First-principles data

Task: estimate the DFT (LDA) result for AsP5 (space group No. 8) (remark: doubtful: it relaxed to a cell whose proportions differ from the given one's by over 8%).
Answer: volume per atom 18.2 Å³ per atom